hybrid DFT (HSE06) predicts that vanadium- and nitrogen-doped tetragonal ZrO₂ (space group P42/nmc) with V on 3.12% of the cation sites and N on 1.56% of the anion sites (no applied stress, one SQS realization with cell contents Zr₃₁VO₆₃N) (remark: the same calculation in r2SCAN+rVV10 missed its lab check) has a mean strain-clamped static permittivity, electronic plus ionic of 50.4, a smallest principal component of the clamped static dielectric tensor of 19.2, an intermediate principal component of the static permittivity tensor (clamped) of 64.8 and a greatest principal value of the static relative permittivity tensor at zero strain change of 67.2.
RPBE on r2SCAN geometries predicts that dissolved Y in IrSi [Pnma] (rich limits set by the pure elements or spontaneous vacancies, ignoring other compounds) (remark: the same calculation in r2SCAN missed its lab check; this route is in doubt) has an equilibrium activation energy Q for diffusion via Ir vacancies in the Ir-rich limit, measured from its lowest-energy site of 3.88 eV and a Si-rich equilibrium activation enthalpy of diffusion via V_Ir, with its most stable site as the zero of energy of 1.88 eV.